Calculated properties

BePbS2 in R-3m; SevenNet-l3i5 (machine-learned potential); heat of formation: -0.35 eV atom⁻¹
Y3Sc4InN8 in Pm; PET-OMat-S (machine-learned potential); heat of formation: -1.57 eV atom⁻¹